Calculated properties

compound; symmetry; case; method; remark; result
zinc-blende InP; F-43m; O on P's site next to interstitial H, charge +1, spin 1/2, about C3v symmetry, nucleus: P with 4 In at 2.54 to 2.56 Å, 3.98 Å from the atom with the most spin, mean of 3 alike; PBEsol on HSE06 geometries; this charge is never the stable one; Voronoi spin population of the atom 0.053 electrons
As on the Ga site near the interface of Al2O3 on As-terminated GaAs(001); -; GaAs side of interface 2, 5.2 Å in, lower (001) face of GaAs with As termination against Al2O3, 4 As first neighbours; TASK; "one site in one model; the same calculation in HSE06 missed its lab check"; "+2/+1 CTL relative to the GaAs VBM 0.30 eV; +1/0 CTL relative to the GaAs VBM 0.65 eV"
amorphous Ga-Zn-O with Ga:Zn = 5:1; -; "O atom (bonded to 3 Ga; 3.99 Å from the defect) (the lower in shift of 2 such) at interstitial H (charge +1; as a hydroxyl; nearest metals Ga at 2.3 Å, Ga at 2.4 Å, Ga at 2.5 Å, Ga at 2.6 Å and Ga at 3.4 Å)"; DFT (r2SCAN); "not checked against measurements; a learned potential made the glass; includes a lasting rearrangement of the glass; without the cell's charged background, about 0.2 eV higher per unit of positive charge; with the core hole its sign may differ"; "initial-state O 1s core-level binding energy shift relative to the O average in the defect-free film -0.14 eV; initial-state chemical shift of the O 1s XPS binding energy from the same atom's defect-free value 0.04 eV"
porous carbon-doped oxide (SiCOH) with a methyl-to-silicon ratio of 2:3 (Si27C18O45H54 supercell); -; reaction Si-CH3 + HBr → Si-Br + CH4 of one molecule with one Si-CH3 bond, a single 1.84 Å bond, picked for its low product energy, between the attacked Si (bound to 3 O, 1 C) and the leaving C (bound to 3 H, 1 Si, angles to the bond 110°, 111°, 111°); r2SCAN+rVV10; "not checked against measurements; the glass is a bond-switching model"; ΔE(free molecule + empty glass → pre-reaction complex) -0.24 eV
diamond cubic Si; Fd-3m; As on Si's site next to interstitial N, net spin 0 μB at charge +2 and 1 μB at charge +1; DFT (r2SCAN); "one charge is never the lowest (negative U); the pair isn't bound at some charges; one charge would lose its carrier to a band; such values missed their lab check"; full width at half maximum of the emission band at 0 K for electron capture at charge +2 0.07 eV
amorphous In-Ga-Zn oxide (In:Ga:Zn = 3:2:1); -; "O atom (bonded to 2 In and 1 Ga; 3.94 Å from the defect) at interstitial H (charge -1; as a hydroxyl; nearest metals Ga at 2.3 Å, Ga at 2.5 Å, In at 2.6 Å, In at 3.1 Å and In at 3.2 Å)"; DFT (r2SCAN); "not checked against measurements; a learned potential made the glass; metals trap two of the electrons, and in HSE06 such forms are almost never as stable as charge +1; includes a lasting rearrangement of the glass; without the cell's charged background, about 0.2 eV higher per unit of positive charge; with the core hole its sign may differ"; "initial-state O 1s core-level binding energy shift relative to the O average in the defect-free film -0.04 eV; initial-state chemical shift of the O 1s XPS binding energy from the same atom's defect-free value 0.01 eV"
cubic boron monoarsenide; F-43m; Cu replacing B, lowest-energy configuration for each charge state; hybrid DFT (HSE06); "the spin is unsure; not checked against measurements"; "relaxation volume ΔV_rel of the 0 charge state 11.5 Å3; biaxial strain coefficient of the defect formation energy ((001) plane, tensile positive), lowest value over all orientations, charge state 0 -199 meV/%; upper bound over defect orientations of the formation energy change per unit tensile biaxial strain in the (001) plane, defect charge 0 -139 meV/%; rate of change of the formation energy with uniaxial-stress tensile strain along [110], q = 0, lowest value over orientations -147 meV/%; maximum ∂E_form/∂ε over orientations, uniaxial tension along [110] with lateral relaxation, charge state 0 -49 meV/%"
an adatom of H on free-standing monolayer ZrNCl (β); -; -; rev-vdW-DF2; "depends on the cell's size; a carrier spreads over the cell; the same atoms are lower as another defect; such values missed their lab check"; "(+/0) charge transition level above the VBM 1.57 eV; donor ionization energy (+/0) 0.34 eV; ε(+1/0) − E_vac -5.30 eV; acceptor ionization energy (0/-) 2.48 eV; (0/-) charge transition level below the CBM -0.57 eV; ε(0/-1) − E_vac -4.40 eV"
the aqueous cleavage of the Si-Ge bond of SiH(GeH3)2-GeH3 (a cluster model of SiGe) by NH2O⁻; -; 3 further explicit waters, etchant at 1 mol/L, associative path; B3LYP-D4/C-PCM; "this method missed its lab check; ωB97M-V's barriers for Ge and SiGe are far above those from measured etch rates"; rise in G at 25 °C evaluated between the same two points as the ωB97M-V barrier 73.0 kJ mol⁻¹
amorphous 1:3:6 indium-gallium-zinc oxide; -; "O atom (bonded to 1 In, 1 Ga and 1 Zn; 3.90 Å from the defect) at interstitial H (charge +1; as a hydroxyl; nearest metals Zn at 2.2 Å, Zn at 2.4 Å, Ga at 2.4 Å, In at 2.7 Å and Zn at 2.8 Å)"; HSE06 on r2SCAN geometries; "such values missed their lab check; a learned potential made the glass"; electric quadrupole coupling constant C_Q of the O-17 nucleus -4.47 MHz
beta-trisilicon tetranitride; P6_3/m; C replacing Si complexed with Mg replacing Si, charge -1, spin 1/2, about C1 symmetry, nucleus: N with 2 Si at 1.68 Å and 1 Mg at 1.97 Å, 2.59 Å from the atom with the most spin; DD-PBE0 on HSE06 geometries; -; "¹⁴N isotropic hyperfine coupling constant 23.4 MHz; nitrogen-14 anisotropic hyperfine parameter (A∥ − a)/2 12.9 MHz; quadrupolar coupling constant CQ for nitrogen-14 -1.94 MHz; Voronoi spin population of the atom 0.244 electrons"
rutile stannic oxide; -; F replacing O complexed with In replacing Sn, charge +1, spin 1/2, about Cs symmetry, nucleus: Sn with 6 O at 2.05 to 2.08 Å, 4.87 Å from the atom with the most spin, mean of 2 alike; r2SCAN on HSE06 geometries; the isotropic part lacks core polarization; "Fermi contact term of the ¹¹⁹Sn hyperfine interaction 24.1 MHz; anisotropic ¹¹⁹Sn hyperfine coupling constant b (A∥ = a + 2b) -0.56 MHz"
the reaction Ti(N(CH3)2)2Cl2* → Ti(N(CH3)2)Cl2* + N(CH3)2* on Al-terminated γ-TiAl(110) precovered with 3.7 CH3CH(CH2)CH3 per nm²; -; 1.37 nm² cell; r2SCAN+rVV10//rev-vdW-DF2; "the same calculation in rev-vdW-DF2 missed its lab check on clean surfaces' barriers; the surface itself rearranges; the layer rearranges into a higher form than its reference, and a lower one may exist; may include a further rebuilding of the surface; the slab's lower magnetic state isn't used; it binds differently on the clean surface"; transition-state energy relative to that on the clean surface, both referenced to the gas phase 3.20 eV
reaction Ni(dmap)2(g) + 2 SiH4(g) → Ni(s) + 2 SiH3OCH(CH2N(CH3)2)(CH3)(g) + H2(g); -; dmap: 1-dimethylamino-2-propoxide; RPBE//rev-vdW-DF2; this method missed its lab check, putting depositions too far uphill; "ΔE_rxn (electronic) -2.06 eV; reaction free energy at 200 °C with each gas at 1 bar -2.26 eV; reaction free energy at 300 °C with each gas at 1 bar -2.31 eV; reaction free energy at 400 °C with each gas at 1 bar -2.36 eV"
α-cristobalite SiO2(101) with 4.9 Q³ silanols/nm²; -; intact adsorbed BrF3, at a coverage of 0.61/nm²; r2SCAN on r2SCAN+rVV10 geometries; -; adsorbate-induced VL shift vs. the surface before adsorption 0.10 eV
Rh(100) + 7.0 H/nm² (adsorbed on the bare surface); -; lateral cell area of 1.15 nm²; RPBE//r2SCAN+rVV10; r2SCAN+rVV10 missed its lab check on level shifts; "electron work function 5.21 eV; work function change relative to the unmodified surface 0.29 eV"